At the HSE06 level, tetragonal MgZn2BeO4 (I-42m) shows a computed minimum direct band gap of 3.99 eV.
According to r²SCAN+rVV10, the (100) face of cubic Zn3BeTe4 (P-43m) has a γ_surf of 0.63 J m⁻².
According to HSE06, orthorhombic BaAgBiSe3 (Cmcm) has a highest Γ-point phonon frequency without LO–TO splitting (HSE06) of 161 cm-1.
At the AMSET (on r²SCAN's bands) level, low-temperature GeS2 (Fdd2) shows an electron mobility in the photodiode of 10.5 cm²/(V s) and a hole mobility in the photodiode of 1.5 cm²/(V s).
At the r²SCAN, with independent particles level, TaTe2 (P63mc) (gap: HSE06, wavelength: 326, period: 89, width: 27, height: 134) shows an optical constant n of the film at a wavelength of 326 nm of 3.85 and a film extinction coefficient at 326 nm of 2.20.
According to r2SCAN, Ho3N2 (P-3m1) has a mass density of 9.75 g/cc, an energy above the lowest-energy combination of other phases of 28 meV per atom and a DOS(EF) of 0.27 per eV per atom.
At the r2SCAN level, orthorhombic La2Rh3Ga5 (Ibam) shows an electrical resistivity at 300 K of 77.4 micro-ohm cm.
At the r²SCAN+rVV10 level, tetragonal Ti3Mo2 (I4/mmm) shows a V/N of 16.1 Å^3/atom.